{"compound": "rhombohedral AlCTi2(11-20)", "space_group": "R3m", "system": "d_slab = 4.5 Å", "method": "DFT-LDA", "remark": "doubtful: it includes the strain energy of another functional's geometry", "surface energy [J/m²]": 2.75}
{"compound": "V2Al3", "space_group": "P4132", "system": "(001) surface, 11.6 Å film", "method": "r2SCAN meta-GGA", "surface energy [J/m²]": 1.79}
{"compound": "tetragonal Nb2Sn(001)", "space_group": "I4/mmm", "system": "d_slab = 9.1 Å", "method": "GGA-PBEsol", "surface energy [J/m²]": 3.26}
{"compound": "orthorhombic Cu2YZn(100)", "space_group": "Pnma", "system": "d_slab = 3.4 Å", "method": "r2SCAN meta-GGA", "surface energy [J/m²]": 1.43}
{"compound": "monoclinic MgSc5Se6(010)", "space_group": "C2/m", "system": "d_slab = 11.5 Å", "method": "r2SCAN meta-GGA", "surface energy [J/m²]": 0.89}
{"compound": "t-sodium tetrathioantimonate(001)", "system": "d_slab = 10.8 Å", "method": "TM", "remark": "doubtful: it includes the strain energy of another functional's geometry", "surface energy [J/m²]": 0.36}
{"compound": "tetragonal BiSn4Te5(110)", "space_group": "I4/m", "system": "d_slab = 7.0 Å", "method": "r2SCAN+SOC", "remark": "doubtful: it includes the strain energy of another functional's geometry", "surface energy [J/m²]": 0.24}
{"compound": "TlSe-type thallium monosulfide(100)", "system": "d_slab = 3.8 Å", "method": "GGA-PBEsol", "surface energy [J/m²]": 0.22}
{"compound": "hexagonal Cu3MgZn2(10-10)", "space_group": "P6_3/mmc", "system": "d_slab = 10.8 Å", "method": "HSE03", "remark": "doubtful: it includes the strain energy of another functional's geometry", "surface energy [J/m²]": 1.41}
{"compound": "tetragonal BaGa(100)", "space_group": "I4/mmm", "system": "d_slab = 7.3 Å", "method": "DFT-LDA", "remark": "doubtful: it includes the strain energy of another functional's geometry", "surface energy [J/m²]": 0.77}
{"compound": "monoclinic CN2Nb3(110)", "space_group": "P2_1", "system": "d_slab = 8.8 Å", "method": "MACE-MPA-0 (machine-learned potential)", "surface energy [J/m²]": 1.97}
{"compound": "rhombohedral Al4CuNi2(11-20)", "space_group": "R-3m", "system": "d_slab = 10.1 Å", "method": "rMS-RPBEl", "remark": "doubtful: it includes the strain energy of another functional's geometry", "surface energy [J/m²]": 1.54}
{"compound": "monoclinic Sc6SeTe2(010)", "space_group": "C2/m", "system": "d_slab = 3.8 Å", "method": "HSE06 hybrid DFT", "remark": "doubtful: it includes the strain energy of another functional's geometry", "surface energy [J/m²]": 1.17}
{"compound": "L21 Au2InY(110)", "system": "d_slab = 4.9 Å", "method": "SevenNet-l3i5 (machine-learned potential)", "surface energy [J/m²]": 0.67}
{"compound": "tetragonal AlIr2SrTa(100)", "space_group": "I-4m2", "system": "d_slab = 4.2 Å", "method": "GGA-PBEsol", "surface energy [J/m²]": 1.62}
{"compound": "tetragonal In5N2P2Sb(100)", "space_group": "I-4m2", "system": "d_slab = 5.9 Å", "method": "DFT-LDA", "remark": "doubtful: it includes the strain energy of another functional's geometry", "surface energy [J/m²]": 0.77}